First-principles data

Formula, Space group, Theory, "E_mix (ref. LaPdGeN and LaCoGeN, both P4/nmm) [meV atom⁻¹]"
La2CoPdGe2N2, "P-4m2, No. 115", PET-OMat-S (machine-learned potential), 19.98